Task: estimate the transition-state theory on r²SCAN+rVV10 (no better than guessing on published processes) result for the initial uptake of Mo(CO)6 after the inhibitor C6H6 (100 Pa; a layer with a one-molecule gap in each cell wherever it stays) on bare Mo(110) vs. a-SiO2 (4.1 OH/nm²) (P_prec = 10 Pa) (remark: this method missed its lab check on sticking probabilities; first steps on ideal surfaces, not a film's selectivity; one patch of a glass that a learned potential made; the slab has a lower form; this approach missed its lab check on selectivity; uptake on Mo(110) may be too high).
Answer: log10 of the ratio of the uptake rate on Mo(110) to that on SiO2 at 150 °C 9.9, log10 of the ratio of the uptake rate on Mo(110) to that on SiO2 at 250 °C 8.8 and log10 of the ratio of the uptake rate on Mo(110) to that on SiO2 at 350 °C 8.1